Relaxed structures from a DFT study of Cd on In's site next to Sn on In's site in InP (F-43m)

They can include metastable forms and reference structures, such as a clean host or a free molecule. Learned potentials proposed many of the starting structures, and made any amorphous part.

A periodic cell (CdIn126P128Sn), relaxed in HSE06:
256
Lattice="-11.8044 11.8044 11.8044 11.8044 -11.8044 11.8044 11.8044 11.8044 -11.8044" pbc="T T T"
P 10.327 13.277 -10.327
In 11.803 8.855 -8.849
In 8.848 11.806 -8.848
P 7.378 7.378 -7.378
P 13.28 7.388 -7.369
P 10.327 10.332 -7.376
P 7.372 13.28 -7.371
In 5.904 5.901 -5.903
In 8.852 8.856 -5.901
In 5.892 11.81 -5.888
P 7.376 4.425 -4.425
P 13.28 4.428 -4.43
P 4.429 7.378 -4.427
P 10.327 7.375 -4.429
P 7.378 10.332 -4.425
P 4.417 13.282 -4.405
In 11.807 2.954 -2.951
In 2.957 5.897 -2.957
In 8.853 5.902 -2.951
In 14.755 5.903 -2.954
In 5.906 8.856 -2.951
In 11.802 8.853 -2.953
In 5.902 2.949 -2.949
In 8.849 11.811 -2.945
In 5.895 14.782 -2.936
In 2.977 17.7 -2.936
P 7.377 1.475 -1.474
P 13.282 1.478 -1.475
P 19.181 1.475 -1.477
P 4.427 4.427 -1.473
P 10.329 4.427 -1.475
P 16.233 4.429 -1.478
P 1.476 7.371 -1.475
P 7.379 7.378 -1.475
P 13.279 7.377 -1.477
P 4.439 10.339 -1.474
P 10.329 10.329 -1.477
P 7.372 13.281 -1.476
P 4.423 16.228 -1.481
P 1.476 19.177 -1.476
In 11.807 0.003 0
In 17.703 0.003 0
In 2.952 2.946 -0.001
In 20.656 2.946 0.002
In 8.851 2.954 0
In 14.758 2.954 0
In 0.001 5.891 -0.001
In 5.899 5.91 0
In 11.807 5.899 0
In 8.861 8.849 0.001
In 2.962 8.856 -0.029
In 14.75 8.852 0.002
In 5.907 11.817 0.028
In 11.8 11.806 0.002
Cd 2.963 14.769 0.027
In 8.843 14.757 0.002
In 0.012 17.713 0.028
In 5.887 17.692 -0.025
In 2.952 20.648 0.002
In 0.001 23.604 0.002
P 1.477 -1.478 1.477
P 7.377 -1.477 1.476
P 13.282 -1.476 1.475
P 19.177 -1.47 1.476
P 4.426 1.473 1.475
P 10.328 1.478 1.475
P 16.23 1.478 1.477
P 1.477 4.424 1.475
P 7.374 4.432 1.476
P 13.282 4.426 1.477
P 19.18 4.424 1.476
P -1.475 7.368 1.476
P 4.417 7.391 1.476
P 10.334 7.373 1.476
P 16.228 7.376 1.476
P 7.392 10.32 1.476
P 13.277 10.328 1.477
P 1.463 10.352 1.461
P -1.453 13.267 1.461
P 4.442 13.278 1.477
P 1.472 16.248 1.477
P 7.369 16.233 1.474
P 4.428 19.174 1.475
In 8.85 0 2.946
In 0.001 2.947 2.95
In 5.898 2.952 2.947
In 2.95 5.904 2.948
In 5.9 14.736 2.945
In 2.931 17.705 2.945
In 17.708 -2.95 2.952
In 2.952 -0.004 2.953
In 14.755 0 2.952
In 11.804 2.951 2.952
In 17.703 2.951 2.958
In -2.957 5.894 2.958
In 8.854 5.904 2.952
In 14.754 5.899 2.958
In 11.805 8.848 2.956
In -0.022 8.853 2.954
In 5.908 8.86 2.951
In -2.952 11.783 2.954
In 2.99 11.847 2.95
In 8.854 11.804 2.955
In 0.042 14.795 2.95
In -2.945 17.713 2.951
P 7.377 -4.427 4.427
P 4.431 -1.477 4.43
P 10.327 -1.477 4.421
P 16.233 -1.473 4.427
P 1.476 1.474 4.427
P 7.373 1.476 4.422
P 13.281 1.477 4.427
P -1.471 4.425 4.424
P 4.425 4.43 4.425
P 10.331 4.429 4.427
P 16.228 4.425 4.435
P -4.427 7.377 4.427
P 1.475 7.389 4.416
P 7.377 7.378 4.427
P 13.279 7.372 4.434
P -1.474 10.331 4.435
P 4.417 10.32 4.426
P 10.332 10.327 4.429
P -4.416 13.28 4.416
P 1.476 13.281 4.427
P 7.387 13.281 4.435
P -1.484 16.221 4.426
P 4.428 16.233 4.417
In 11.804 -5.9 5.903
In 8.852 -2.952 5.896
In 14.761 -2.96 5.891
In 2.95 -2.946 5.907
In -0.002 0.001 5.905
In 5.904 0 5.903
In 11.802 -0.002 5.892
In 14.752 2.949 5.915
In -2.949 2.952 5.902
In 2.949 2.953 5.9
In 8.844 2.957 5.891
In -5.903 5.902 5.91
In -0.001 5.908 5.897
In 5.901 5.905 5.901
In 11.809 5.892 5.916
In -2.955 8.849 5.909
In 2.95 8.854 5.908
In 8.855 8.853 5.903
In -5.897 11.804 5.897
In 0.007 11.812 5.907
In 5.902 11.804 5.895
In -2.951 14.755 5.908
In 2.958 14.763 5.897
In 0 17.706 5.895
In 5.898 17.702 5.895
P 7.378 -7.375 7.377
P 13.28 -7.379 7.377
P 4.429 -4.426 7.377
P 10.326 -4.42 7.385
P 1.475 -1.472 7.381
P 7.384 -1.478 7.385
P 13.281 -1.482 7.361
P -1.476 1.476 7.379
P 4.425 1.476 7.377
P 10.322 1.477 7.361
P -4.42 4.425 7.371
P 1.474 4.431 7.374
P 7.377 4.43 7.377
P 13.281 4.417 7.399
P -1.473 7.379 7.378
P 4.425 7.376 7.38
P 10.331 7.378 7.379
P -4.426 10.332 7.378
P 1.475 10.33 7.381
P 7.375 10.328 7.375
P -7.374 13.279 7.374
P -1.475 13.28 7.381
P 4.427 13.28 7.375
In 11.83 -2.959 8.84
In 8.845 0.026 8.84
In 5.896 2.958 8.847
In 8.853 -5.907 8.854
In 5.897 -2.951 8.854
In 2.946 0.004 8.855
In 14.741 -0.018 8.857
In 11.786 2.937 8.857
In -0.005 2.956 8.852
In -2.956 5.903 8.853
In 2.949 5.902 8.855
In 8.855 5.906 8.853
In -5.902 8.849 8.853
In 11.81 8.849 8.86
In -0.001 8.855 8.856
In 5.902 8.854 8.853
In -8.849 11.8 8.852
In -2.95 11.804 8.856
In 2.953 11.807 8.853
In 8.852 11.803 8.852
In 5.903 14.755 8.85
P 10.328 -7.382 10.329
P 7.381 -4.423 10.328
P 4.422 -1.476 10.329
P 10.33 -1.474 10.342
P 1.471 1.479 10.329
P 7.371 1.477 10.329
P 13.262 1.458 10.341
P -1.479 4.427 10.329
P 4.426 4.427 10.331
P 10.338 4.439 10.33
P -4.423 7.382 10.33
P 1.475 7.378 10.33
P 7.378 7.379 10.329
P -7.378 10.326 10.329
P -1.473 10.332 10.331
P 4.426 10.329 10.329
P 10.328 10.33 10.327
P -10.326 13.276 10.329
In 5.901 -5.902 11.807
In 8.838 -2.966 11.831
In 5.891 0.001 11.803
Sn 11.811 0.007 11.778
In 2.946 2.953 11.803
In 8.856 2.962 11.776
In -0.005 5.902 11.803
In 5.909 5.899 11.804
In -2.951 8.854 11.803
In 2.954 8.851 11.805
In 8.849 8.862 11.805
In -5.903 11.8 11.803
P 7.368 -1.475 13.281
P -1.478 1.478 13.281
P 4.423 1.478 13.279
P 1.472 4.427 13.28
P 7.391 4.418 13.28
P -1.478 7.377 13.28
P 4.431 7.374 13.28
P 10.319 7.392 13.28
In -2.959 5.898 14.749
In -5.907 8.846 14.749
In 5.894 -2.956 14.762
In 2.946 0.001 14.754
In -0.005 2.953 14.757
In 5.903 2.95 14.752
In 2.952 5.898 14.752
In 0 8.851 14.75
P 4.424 -1.471 16.228
P 1.473 1.477 16.231
P -1.478 4.431 16.234
P 4.43 4.425 16.229
P 1.475 7.374 16.226
In 2.951 -2.949 17.706
In 0.001 -0.001 17.709
In 2.952 2.949 17.704
In -2.947 2.95 17.711
P 4.424 -4.419 19.176
P 1.475 -1.476 19.183
P -1.473 1.475 19.185
In 0.004 2.946 20.659

A periodic cell (CdIn126P128Sn), relaxed in DD-r2SCAN (10.3% exact exchange):
256
Lattice="-11.784 11.784 11.784 11.784 -11.784 11.784 11.784 11.784 -11.784" pbc="T T T"
P 10.309 13.254 -10.31
In 11.783 8.839 -8.834
In 8.833 11.785 -8.833
P 7.365 7.365 -7.365
P 13.257 7.374 -7.357
P 10.309 10.314 -7.363
P 7.359 13.257 -7.358
In 5.894 5.891 -5.893
In 8.837 8.84 -5.891
In 5.881 11.789 -5.878
P 7.362 4.417 -4.417
P 4.421 7.365 -4.419
P 10.309 7.362 -4.421
P 7.365 10.314 -4.418
P 4.409 13.259 -4.398
In 2.952 5.886 -2.952
In 5.891 2.944 -2.944
In 11.786 2.949 -2.946
In 8.838 5.892 -2.946
In 14.729 5.893 -2.949
In 5.895 8.84 -2.946
In 11.782 8.837 -2.948
In 8.833 11.79 -2.94
In 5.884 14.756 -2.931
In 2.971 17.669 -2.931
P 7.364 1.473 -1.471
P 13.259 1.476 -1.473
P 19.148 1.473 -1.474
P 4.419 4.419 -1.471
P 10.311 4.419 -1.473
P 16.205 4.422 -1.475
P 1.473 7.358 -1.473
P 7.366 7.366 -1.473
P 13.256 7.364 -1.474
P 4.431 10.321 -1.472
P 10.311 10.311 -1.475
P 7.36 13.258 -1.473
P 4.414 16.199 -1.478
P 1.474 19.144 -1.473
In 11.786 0.003 0
In 17.673 0.003 0
In 2.947 2.941 -0.001
In 8.835 2.949 0
In 14.732 2.949 0
In 20.62 2.941 0.002
In 0.001 5.881 -0.001
In 5.888 5.9 0
In 11.787 5.889 0
In 2.957 8.841 -0.028
In 8.846 8.834 0.001
In 14.725 8.837 0.002
In 5.897 11.797 0.028
In 11.779 11.785 0.002
Cd 2.959 14.743 0.027
In 8.828 14.732 0.001
In 0.012 17.681 0.028
In 5.876 17.661 -0.025
In 2.947 20.612 0.001
In 0.001 23.564 0.002
P 1.475 -1.475 1.474
P 7.364 -1.475 1.473
P 13.259 -1.474 1.473
P 19.144 -1.467 1.474
P 4.418 1.47 1.473
P 10.31 1.475 1.473
P 16.202 1.475 1.474
P 1.475 4.416 1.472
P 7.361 4.424 1.473
P 13.259 4.418 1.474
P 19.147 4.417 1.474
P -1.473 7.355 1.474
P 4.41 7.379 1.474
P 10.316 7.36 1.474
P 16.2 7.363 1.474
P 1.461 10.333 1.459
P 7.379 10.302 1.473
P 13.254 10.31 1.474
P -1.451 13.245 1.459
P 4.434 13.255 1.474
P 1.471 16.218 1.474
P 7.356 16.204 1.472
P 4.42 19.141 1.472
In 17.677 -2.945 2.947
In 2.947 -0.004 2.948
In 8.835 0 2.941
In 14.729 0 2.946
In 0.001 2.941 2.945
In 5.887 2.947 2.942
In 11.783 2.946 2.946
In 2.945 5.893 2.943
In 8.839 5.893 2.947
In -0.022 8.837 2.949
In 5.898 8.845 2.946
In -2.948 11.763 2.949
In 2.985 11.826 2.945
In 8.839 11.784 2.95
In 5.889 14.711 2.939
In 0.042 14.77 2.945
In -2.94 17.682 2.946
In 2.926 17.673 2.939
In 17.672 2.946 2.953
In -2.952 5.884 2.953
In 14.729 5.889 2.952
In 11.785 8.833 2.951
P 7.364 -4.419 4.419
P 4.423 -1.475 4.422
P 10.309 -1.474 4.414
P 16.204 -1.471 4.42
P 1.474 1.471 4.419
P 7.36 1.473 4.414
P 13.258 1.475 4.419
P -1.468 4.417 4.416
P 4.417 4.422 4.417
P 10.313 4.421 4.42
P 16.2 4.417 4.427
P -4.42 7.365 4.419
P 1.473 7.376 4.409
P 7.364 7.365 4.419
P 13.256 7.36 4.426
P -1.472 10.313 4.428
P 4.409 10.302 4.418
P 10.314 10.309 4.421
P -4.408 13.257 4.409
P 1.473 13.258 4.419
P 7.374 13.258 4.427
P -1.482 16.193 4.418
P 4.42 16.205 4.409
In 11.784 -5.89 5.893
In 14.735 -2.955 5.881
In 2.945 -2.942 5.896
In 8.837 -2.946 5.886
In -0.002 0.001 5.894
In 5.893 0 5.893
In 11.782 -0.002 5.882
In -2.944 2.946 5.892
In 2.944 2.947 5.89
In 14.727 2.944 5.904
In 8.829 2.952 5.881
In -5.893 5.892 5.899
In -0.001 5.897 5.887
In 5.891 5.894 5.891
In 11.789 5.882 5.906
In -2.95 8.834 5.899
In 2.945 8.838 5.898
In 8.84 8.837 5.893
In -5.887 11.783 5.887
In 0.007 11.792 5.897
In 5.891 11.784 5.885
In -2.947 14.73 5.898
In 2.953 14.738 5.887
In -0.001 17.676 5.885
In 5.887 17.672 5.885
P 13.258 -1.479 7.349
P 10.304 1.475 7.349
P 7.365 -7.362 7.364
P 13.257 -7.366 7.364
P 4.421 -4.419 7.364
P 10.308 -4.412 7.372
P 1.472 -1.47 7.369
P 7.371 -1.475 7.372
P -1.474 1.473 7.366
P 4.418 1.473 7.365
P -4.413 4.417 7.358
P 1.472 4.423 7.361
P 7.365 4.422 7.365
P 13.258 4.41 7.386
P -1.471 7.366 7.366
P 4.417 7.363 7.367
P 10.313 7.366 7.366
P -4.419 10.314 7.366
P 1.473 10.312 7.368
P 7.362 10.31 7.363
P -7.362 13.256 7.361
P -1.473 13.257 7.368
P 4.419 13.257 7.362
P 1.472 16.204 7.362
In 8.838 -5.897 8.839
In 11.809 -2.954 8.825
In 5.887 -2.946 8.839
In 2.941 0.004 8.84
In 8.829 0.026 8.825
In 14.716 -0.017 8.842
In 11.767 2.933 8.842
In -0.005 2.951 8.837
In 5.886 2.952 8.832
In -2.951 5.893 8.838
In 2.944 5.892 8.84
In 8.84 5.896 8.838
In -5.892 8.834 8.838
In -0.001 8.839 8.841
In 5.891 8.838 8.838
In 11.789 8.834 8.844
In -8.834 11.78 8.837
In -2.945 11.784 8.841
In 2.948 11.787 8.838
In 8.837 11.783 8.836
In 5.892 14.73 8.835
P 10.31 -7.369 10.311
P 7.368 -4.415 10.31
P 4.414 -1.473 10.311
P 10.311 -1.472 10.323
P 1.469 1.476 10.311
P 7.358 1.474 10.311
P 13.241 1.457 10.323
P -1.477 4.419 10.311
P 4.418 4.419 10.313
P 10.32 4.431 10.312
P -4.415 7.369 10.312
P 1.472 7.365 10.313
P 7.365 7.366 10.311
P -7.365 10.308 10.311
P -1.471 10.314 10.314
P 4.418 10.311 10.311
P 10.31 10.312 10.309
P -10.309 13.253 10.311
In 5.891 -5.892 11.786
In 8.822 -2.961 11.811
In 5.881 0.001 11.783
Sn 11.791 0.007 11.758
In 2.941 2.948 11.783
In 8.84 2.958 11.756
In -0.005 5.892 11.783
In 5.899 5.889 11.784
In -2.946 8.838 11.782
In 2.948 8.836 11.784
In 8.833 8.846 11.785
In -5.893 11.78 11.783
P 7.355 -1.472 13.258
P -1.476 1.475 13.258
P 4.416 1.475 13.256
P 1.47 4.419 13.257
P 7.378 4.41 13.258
P -1.475 7.364 13.257
P 4.424 7.361 13.257
P 10.302 7.379 13.257
In 5.883 -2.951 14.737
In 2.941 0.002 14.729
In -0.005 2.948 14.732
In 5.893 2.945 14.727
In -2.954 5.887 14.724
In 2.947 5.888 14.726
In -5.897 8.831 14.724
In -0.001 8.835 14.725
P 4.416 -1.468 16.2
P 1.47 1.474 16.203
P -1.476 4.424 16.206
P 4.422 4.417 16.201
P 1.472 7.361 16.199
In 2.946 -2.944 17.676
In 0 -0.001 17.678
In -2.942 2.945 17.681
In 2.947 2.944 17.674
P 4.416 -4.412 19.142
P 1.472 -1.473 19.15
P -1.47 1.473 19.153
In 0.004 2.941 20.624

A periodic cell (CdIn126P128Sn), relaxed in r2SCAN:
256
Lattice="-11.8135 11.8135 11.8135 11.8135 -11.8135 11.8135 11.8135 11.8135 -11.8135" pbc="T T T"
P 10.335 13.287 -10.335
In 11.812 8.861 -8.856
In 8.855 11.815 -8.855
P 7.383 7.383 -7.383
P 13.291 7.393 -7.375
P 10.335 10.34 -7.381
P 7.377 13.29 -7.376
In 5.909 5.906 -5.907
In 8.859 8.862 -5.906
In 5.896 11.819 -5.893
P 7.381 4.429 -4.428
P 13.29 4.431 -4.433
P 4.432 7.384 -4.43
P 10.335 7.381 -4.432
P 7.384 10.34 -4.429
P 4.42 13.292 -4.409
In 5.906 2.952 -2.952
In 11.816 2.956 -2.953
In 2.959 5.901 -2.959
In 8.86 5.907 -2.953
In 14.766 5.908 -2.956
In 5.91 8.863 -2.953
In 11.811 8.86 -2.955
In 8.855 11.82 -2.947
In 5.899 14.793 -2.938
In 2.979 17.713 -2.938
P 7.383 1.476 -1.475
P 13.293 1.48 -1.477
P 19.196 1.476 -1.478
P 4.43 4.43 -1.474
P 10.337 4.43 -1.477
P 16.245 4.433 -1.479
P 1.477 7.377 -1.476
P 7.384 7.384 -1.476
P 13.289 7.383 -1.478
P 4.442 10.347 -1.475
P 10.337 10.337 -1.478
P 1.464 13.278 -1.463
P 7.378 13.292 -1.477
P 4.423 16.238 -1.48
P 1.478 19.192 -1.477
In 11.816 0.003 0
In 17.717 0.003 0
In 2.954 2.949 -0.001
In 20.672 2.949 0.002
In 8.857 2.956 0
In 14.769 2.956 0
In 0.001 5.896 -0.001
In 5.903 5.914 0
In 11.816 5.904 0
In 2.965 8.863 -0.028
In 8.868 8.856 0.001
In 14.762 8.859 0.002
In 5.911 11.826 0.029
In 11.808 11.815 0.002
Cd 2.967 14.781 0.027
In 8.85 14.769 0.002
In 0.012 17.725 0.028
In 5.891 17.705 -0.025
In 2.954 20.664 0.002
In 0.001 23.623 0.002
P 1.478 -1.479 1.478
P 7.382 -1.479 1.477
P 13.292 -1.477 1.476
P 19.192 -1.471 1.478
P 4.429 1.474 1.476
P 10.336 1.479 1.476
P 16.242 1.479 1.478
P 1.479 4.427 1.476
P 7.379 4.435 1.477
P 13.292 4.429 1.478
P 19.195 4.427 1.478
P -1.477 7.374 1.478
P 4.421 7.397 1.478
P 10.342 7.379 1.477
P 16.24 7.382 1.478
P 7.397 10.328 1.477
P 13.287 10.336 1.478
P 1.466 10.359 1.464
P -1.455 13.28 1.464
P 4.443 13.291 1.475
P 7.374 16.245 1.476
P 1.476 16.257 1.475
P 4.431 19.189 1.475
In 8.857 0 2.948
In 5.902 2.955 2.95
In 5.903 14.747 2.946
In 2.933 17.717 2.946
In 17.721 -2.952 2.954
In 2.954 -0.005 2.955
In 14.766 0 2.954
In 0.001 2.949 2.952
In 11.813 2.953 2.954
In 17.716 2.953 2.96
In -2.959 5.898 2.96
In 2.952 5.908 2.95
In 8.861 5.908 2.954
In 14.766 5.903 2.96
In -0.022 8.859 2.956
In 5.912 8.867 2.954
In 11.814 8.855 2.959
In -2.955 11.792 2.956
In 8.861 11.813 2.957
In 2.993 11.857 2.952
In 0.043 14.807 2.952
In -2.947 17.727 2.954
P 7.383 -4.43 4.43
P 4.434 -1.479 4.433
P 10.335 -1.478 4.424
P 16.245 -1.474 4.431
P 1.477 1.475 4.43
P 7.379 1.477 4.425
P 13.291 1.478 4.431
P -1.472 4.428 4.427
P 4.428 4.433 4.428
P 10.339 4.432 4.431
P 16.241 4.428 4.438
P -4.431 7.383 4.43
P 1.477 7.395 4.42
P 7.383 7.384 4.43
P 13.289 7.378 4.437
P -1.475 10.339 4.439
P 4.42 10.329 4.429
P 10.339 10.335 4.432
P -4.419 13.291 4.42
P 1.477 13.292 4.43
P 7.392 13.291 4.438
P -1.486 16.234 4.429
P 4.431 16.245 4.42
In 11.813 -5.905 5.908
In 8.859 -2.954 5.9
In 14.772 -2.962 5.896
In 2.952 -2.949 5.911
In -0.002 0.001 5.909
In 5.908 0 5.908
In 11.811 -0.002 5.896
In -2.952 2.954 5.907
In 2.951 2.955 5.905
In 8.851 2.959 5.896
In 14.764 2.951 5.919
In -5.908 5.906 5.914
In -0.001 5.912 5.902
In 5.905 5.909 5.906
In 11.818 5.896 5.921
In -2.958 8.856 5.914
In 2.953 8.86 5.913
In 8.862 8.859 5.908
In -5.902 11.813 5.902
In 0.007 11.821 5.912
In 5.906 11.814 5.9
In -2.954 14.767 5.913
In 2.96 14.775 5.902
In -0.001 17.72 5.9
In 5.902 17.716 5.899
P 7.383 -7.381 7.383
P 13.29 -7.384 7.383
P 4.432 -4.43 7.383
P 10.334 -4.424 7.39
P 1.476 -1.473 7.387
P 7.389 -1.479 7.39
P 13.292 -1.483 7.367
P -1.478 1.477 7.384
P 4.428 1.477 7.383
P 10.33 1.479 7.367
P -4.424 4.428 7.377
P 1.475 4.434 7.38
P 7.383 4.433 7.383
P 13.292 4.421 7.405
P -1.475 7.384 7.384
P 4.428 7.381 7.386
P 10.339 7.384 7.385
P -4.43 10.339 7.384
P 1.476 10.338 7.386
P 7.38 10.336 7.381
P -7.38 13.29 7.38
P -1.476 13.291 7.386
P 4.43 13.29 7.38
In 11.839 -2.962 8.847
In 8.851 0.026 8.847
In 8.86 -5.912 8.861
In 5.901 -2.953 8.861
In 2.948 0.004 8.862
In 14.753 -0.016 8.864
In 11.797 2.94 8.864
In -0.005 2.958 8.859
In 5.9 2.96 8.854
In -2.959 5.908 8.86
In 2.951 5.907 8.862
In 8.862 5.91 8.86
In -5.907 8.856 8.86
In -0.001 8.862 8.863
In 5.906 8.86 8.86
In 11.819 8.856 8.867
In -8.856 11.809 8.859
In -2.952 11.813 8.863
In 2.956 11.816 8.86
In 8.859 11.812 8.858
In 5.907 14.767 8.857
P 10.336 -7.388 10.337
P 7.387 -4.426 10.336
P 4.425 -1.477 10.337
P 10.336 -1.477 10.348
P 1.472 1.48 10.337
P 7.376 1.478 10.337
P -1.481 4.431 10.337
P 4.429 4.43 10.339
P 10.347 4.443 10.338
P -4.427 7.387 10.338
P 1.476 7.383 10.339
P 7.384 7.385 10.337
P -7.384 10.333 10.337
P -1.474 10.34 10.339
P 4.43 10.337 10.337
P 10.336 10.337 10.335
P -10.334 13.286 10.337
In 5.906 -5.907 11.816
In 8.844 -2.969 11.84
In 5.895 0.001 11.812
Sn 11.821 0.008 11.787
In 2.948 2.955 11.812
In 8.862 2.965 11.785
In -0.005 5.906 11.812
In 5.914 5.903 11.813
In -2.954 8.86 11.812
In 2.956 8.858 11.814
In 8.856 8.868 11.815
In -5.908 11.809 11.812
P 7.373 -1.476 13.291
P -1.48 1.479 13.291
P 4.426 1.479 13.29
P 1.473 4.43 13.29
P 7.396 4.422 13.291
P -1.479 7.383 13.29
P 4.435 7.38 13.29
P 10.328 7.397 13.29
In 5.898 -2.959 14.774
In 2.948 0.002 14.765
In -0.005 2.955 14.769
In 5.908 2.953 14.764
In -2.962 5.902 14.761
In 2.954 5.903 14.763
In -5.912 8.852 14.761
In -0.001 8.857 14.762
P 4.427 -1.472 16.241
P 1.474 1.478 16.244
P -1.479 4.435 16.247
P 4.433 4.428 16.242
P 1.476 7.379 16.239
In 2.953 -2.951 17.72
In 0.001 -0.002 17.723
In -2.95 2.952 17.725
In 2.954 2.951 17.718
P 4.427 -4.423 19.191
P 1.476 -1.477 19.198
P -1.474 1.476 19.201
In 0.004 2.948 20.675
